- In$_{2}$FeTeSe$_{3}$ (space group P1): r²SCAN+rVV10 elastic constant (C44) 24.3 GPa, elastic constant (C55) 23.4 GPa, elastic constant (C66) 26.9 GPa, elastic constant (C14) -0.4 GPa, elastic constant (C15) -3.4 GPa, elastic constant (C16) 2.2 GPa
- ReCoSr$_{2}$O$_{6}$ (space group R$\bar{3}$): HSE06 hybrid DFT calculated band gap 1.13 eV
- LaCaC$_{4}$ (space group C2/m): r2SCAN meta-GGA resistivity times mean free path along worst axis 36.3 ×10⁻¹⁶ Ω m²
- Ti2Ni3Zn (space group P-3m1): r2SCAN meta-GGA states at the Fermi level 0.76 per eV per atom